With PET-MAD-S 1.6 (machine-learned potential), we obtain for Mg6ZnO7 (R-3m) (-0.75% biaxial strain in the (10-10) plane) a strain-induced change in total energy of 1.258 meV atom⁻¹ and an avg. in-plane stress (+ = tension) of -2.924 GPa.
Calculations on AlSbO4 (P3121) (-3% biaxial strain in the (0001) plane) with PET-OMAD-S (machine-learned potential) yield a strain-induced change in total energy of 3.402 meV atom⁻¹ and an avg. in-plane stress (+ = tension) of -1.236 GPa.
With EAM (force field), we obtain for TiTaWMo (Cmm2) (+0.8% biaxial strain in the (010) plane) a strain-induced change in total energy of 2.335 meV atom⁻¹ and an avg. in-plane stress (+ = tension) of 2.777 GPa.
With PBEsol, we obtain for W2MoO9 (Cmmm) (+1.6% biaxial strain in the (001) plane, other dimensions held) a strain-induced change in total energy of 10.18 meV atom⁻¹ and an avg. in-plane stress (+ = tension) of 6.980 GPa.
Calculations on PtNi5 (Cmmm) (+2% uniaxial strain along [001], other dimensions held) with MACE-MPA-0 (machine-learned potential) yield a strain-induced change in total energy of 4.157 meV atom⁻¹ and a uniaxial stress (tension positive) of 5.559 GPa.
Calculations on Li8VO6 (R-3) (+0.75% biaxial strain in the (0001) plane) with CHGNet 0.3.0 (machine-learned potential) yield a strain-induced change in total energy of 0.492 meV atom⁻¹ and an avg. in-plane stress (+ = tension) of 1.264 GPa.
With MACE-MPA-0 (machine-learned potential), we obtain for VGe3 (Pm-3n) (+2.4% uniaxial strain along [111], other dimensions held) a strain-induced change in total energy of 3.828 meV atom⁻¹ and a uniaxial stress (tension positive) of 3.336 GPa.
Calculations on a sheet of HgGeTe2 (-1.2% biaxial strain in its plane) with RPBE yield a strain-induced change in total energy of 2.406 meV atom⁻¹ and an avg. in-plane σ_2D (tension > 0) of -0.628 N/m.
Calculations on a sheet of Sb2Se2Te (+0.75% biaxial strain in its plane) with MACE-MPA-0 (machine-learned potential) yield a strain-induced change in total energy of 0.700 meV atom⁻¹ and an avg. in-plane σ_2D (tension > 0) of 0.486 N/m.
With LDA, we obtain for Ge5Si2C (P3m1) (+1.5% uniaxial strain along [11-20]) a strain-induced change in total energy of 1.799 meV atom⁻¹ and a uniaxial stress (tension positive) of 2.131 GPa.
Calculations on WSTe (R3m) (+1% biaxial strain in the (0001) plane, other dimensions held) with r2SCAN+rVV10 yield a strain-induced change in total energy of 2.943 meV atom⁻¹ and an avg. in-plane stress (+ = tension) of 2.209 GPa.
Calculations on tellurium (Te) (Pm-3m) (+2% biaxial strain in the (001) plane, other dimensions held) with PET-MAD-S 1.6 (machine-learned potential) yield a strain-induced change in total energy of 8.801 meV atom⁻¹ and an avg. in-plane stress (+ = tension) of 2.031 GPa.
Calculations on W2TeO9 (Cmmm) (-2.4% uniaxial strain along [001]) with PET-OMat-S (machine-learned potential) yield a strain-induced change in total energy of 15.81 meV atom⁻¹ and a uniaxial stress (tension positive) of -14.27 GPa.
Calculations on HfSiC2 (R3m) (+2.25% biaxial strain in the (0001) plane) with PBE yield a strain-induced change in total energy of 12.78 meV atom⁻¹ and an avg. in-plane stress (+ = tension) of 6.610 GPa.
With PBEsol, we obtain for Ga2TeSe (R-3m) (-2% biaxial strain in the (11-20) plane) a strain-induced change in total energy of 6.273 meV atom⁻¹ and an avg. in-plane stress (+ = tension) of -2.160 GPa.
Calculations on Ge2SSe (Pm) (+3% biaxial strain in the (001) plane, other dimensions held) with LDA yield a strain-induced change in total energy of 12.88 meV atom⁻¹ and an avg. in-plane stress (+ = tension) of 3.093 GPa.
Calculations on PbSn4Se5 (I4/mmm) (+1.6% biaxial strain in the (001) plane) with PET-MAD-S 1.6 (machine-learned potential) yield a strain-induced change in total energy of 5.327 meV atom⁻¹ and an avg. in-plane stress (+ = tension) of 1.832 GPa.
Calculations on Sc5GaN6 (P4/mmm) (+2% biaxial strain in the (001) plane) with PBEsol yield a strain-induced change in total energy of 10.70 meV atom⁻¹ and an avg. in-plane stress (+ = tension) of 7.615 GPa.
Calculations on KYS2 (R-3m) (-3% biaxial strain in the (0001) plane) with PBE yield a strain-induced change in total energy of 15.67 meV atom⁻¹ and an avg. in-plane stress (+ = tension) of -3.321 GPa.
With MEAM (force field), we obtain for MnFe2 (P-3m1) (-1.5% biaxial strain in the (10-10) plane) a strain-induced change in total energy of 5.346 meV atom⁻¹ and an avg. in-plane stress (+ = tension) of -4.869 GPa.
With PBE+D3(BJ), we obtain for W2O3S3 (Cmm2) (+1% uniaxial strain along [010]) a strain-induced change in total energy of 0.275 meV atom⁻¹ and a uniaxial stress (tension positive) of 0.472 GPa.
Calculations on Cu12Sn3Sb (Pmm2) (+0.75% biaxial strain in the (001) plane) with PBE (remark: doubtful) yield a strain-induced change in total energy of 0.870 meV atom⁻¹.
With PBE, we obtain for Sc3InAlN5 (Imm2) (-0.75% biaxial strain in the (001) plane) a strain-induced change in total energy of 1.870 meV atom⁻¹ and an avg. in-plane stress (+ = tension) of -3.364 GPa.
With r2SCAN, we obtain for Ba2SnTiO6 (P4mm) (+3% shear strain between [001] and [100]) a strain-induced change in total energy of 4.095 meV atom⁻¹ and a shear component of the stress tensor of 3.221 GPa.
With PET-OMat-S (machine-learned potential), we obtain for MnP-type iron arsenide (-3% biaxial strain in the (001) plane) a strain-induced change in total energy of 24.43 meV atom⁻¹ and an avg. in-plane stress (+ = tension) of -10.03 GPa.
Calculations on a sheet of PtZrSSe3 (-0.75% biaxial strain in its plane) with PBE yield a strain-induced change in total energy of 1.295 meV atom⁻¹ and an avg. in-plane σ_2D (tension > 0) of -0.627 N/m.
With PBE, we obtain for zinc-blende cadmium telluride (F-43m) (+1% biaxial strain in the (111) plane) a strain-induced change in total energy of 1.224 meV atom⁻¹ and an avg. in-plane stress (+ = tension) of 0.642 GPa.
With Tersoff (force field), we obtain for CSi7 (Cm) (-1.5% biaxial strain in the (001) plane) a strain-induced change in total energy of 4.409 meV atom⁻¹ and an avg. in-plane stress (+ = tension) of -2.784 GPa.
Calculations on CrSi2 (P6422) (-2.25% biaxial strain in the (0001) plane, other dimensions held) with LDA yield a strain-induced change in total energy of 20.20 meV atom⁻¹ and an avg. in-plane stress (+ = tension) of -13.57 GPa.
With GFN1-xTB (tight binding), we obtain for Ga3AlAs4 (Cm) (-1% biaxial strain in the (001) plane) a strain-induced change in total energy of 1.395 meV atom⁻¹ and an avg. in-plane stress (+ = tension) of -0.992 GPa.
With LDA, we obtain for h-boron nitride (+0.75% biaxial strain in the (0001) plane) a strain-induced change in total energy of 3.290 meV atom⁻¹ and an avg. in-plane stress (+ = tension) of 8.306 GPa.
Calculations on CdZnO2 (R3m) (+3.38% shear strain between [11-20] and [0001]) with r2SCAN (remark: doubtful: it includes the strain energy of another functional's geometry) yield a strain-induced change in total energy of 0.786 meV atom⁻¹.